We ran optB88-vdW on Mn₃GeSn₂ (No. 191) ((0001)-layered antiferromagnetic order) and found that its density of states N(E) averaged over approximately E_F ± 0.4 eV is 0.838 states/eV per atom and its largest on-site spin moment is 2.413 Bohr magnetons.

We ran r²SCAN on VRuPdSi₃ (No. 25) (lattice fixed to that of VRuCoSi₃) and found that its ⟨d_NN⟩ is 2.371 Å and its mean bond length between the Pd site and its 8 nearest neighbours is 2.409 Å.

We ran PBEsol on CuNiAl₁₂ (No. 148) (uniaxial [11-20] strain of -1%) and found that its atomic volume is 15 Å³/atom.

We ran MACE-MPA-0 (machine-learned potential) on LaZnGa₂Al₄ (No. 123) and found that its K_0 is 69 GPa.

When Ni2In-type strontium fluoride (under 3 GPa) is calculated with r²SCAN, the calculated band-gap energy is 7.2 eV.

We ran MACE-MPA-0 (machine-learned potential) on CsNbO₃ (cesium niobate) (No. 160) (remark: without LO-TO splitting) and found that its highest Γ-point phonon frequency is 646 cm^-1.

When Ag₃C (No. 182) (lattice fixed to that of Pd₃C) is calculated with r²SCAN, the reflectance at 589 nm is 49.07 %, the real part of the complex refractive index at 589 nm is 2.591, the extinction coefficient at 589 nm is 2.730, the real part of the complex refractive index at 193 nm is 1.496 and the extinction coefficient at 193 nm is 1.675.

We ran PET-OMat-S (machine-learned potential) on CuBeSe₂ (No. 122) (uniaxial [110] strain of -0.5%) and found that its strain energy is 0.075 meV atom⁻¹ and its uniaxial normal stress (compression negative) is -0.253 GPa.